DFT results

| formula | symmetry | system | theory | remark | result |
|---|---|---|---|---|---|
| Lu3SnC | Pm-3m | r2SCAN structure | PBEsol | - | ballistic conductance per area (across the (001) plane) 0.386 ×10¹⁵ S/m²; ballistic conductance per area (across the (110) plane) 0.354 ×10¹⁵ S/m²; ballistic conductance per area (across the (111) plane) 0.351 ×10¹⁵ S/m² |
| Si(111), with one H on each top Si atom, after adsorbing 5.2 HCl per nm² | - | 1.15 nm² cell | r²SCAN+rVV10 | a rebuilt layer, which a real surface needn't reach; this method missed its lab check on level shifts | highest occupied level of the slab (relative to vacuum) -5.61 eV; lowest unoccupied level of the slab (relative to vacuum) -4.17 eV |